Formula, Symmetry, System, Functional, V_atom (PBE) [Å³/atom], Formation energy (DFT-PBE) [eV/atom]
AcAlO3, Pm-3m, compare: mixture, DFT-PBE, 11.74, -3.246
BaBeSi, P63/mmc, compare: mixture, DFT-PBE, 24.15, -0.165